Compound, Space group, Method, Volume [Å³ per atom]
zirconium titanium ruthenium nitride Zr2TiRuN4, No. 11, SevenNet-0 (machine-learned potential), 11.4
Ba3BiAsS8, No. 156, LAK, 29.6
Ti2CoGa intermetallic, No. 123, DFT-PBEsol, 13.9
Ca2GdYLi4Pb4, C2/m, hybrid DFT (HSE06), 25.3
Ag4TaVP2O12, Cm, DFT-PBEsol, 12.8
Na4Ag2SbBi, No. 38, DFT (LDA), 24.5
γ′-AlCu3, -, DFT-PBEsol, 11.9
Cr3OsS4, P-1, MACE-MPA-0 (machine-learned potential), 14.2
Nb2Fe intermetallic, No. 140, PET-OMat-S (machine-learned potential), 15.9
SrNiCu2 intermetallic, No. 166, MACE-MPA-0 (machine-learned potential), 19.9
half-Heusler DyPtSb, -, DFT-PBEsol, 23.3
Au2Ag2Sn intermetallic, No. 15, DFT (r2SCAN), 18.6
MgRuIn2 intermetallic, No. 63, DFT (r2SCAN), 19.6
MoCoNi intermetallic, No. 156, MACE-MPA-0 (machine-learned potential), 12.7
Ag4CuAuN2Te8, No. 81, DFT (LDA), 24.6
molybdenum nickel silicide MoNi2Si2, No. 127, MACE-MPA-0 (machine-learned potential), 12.0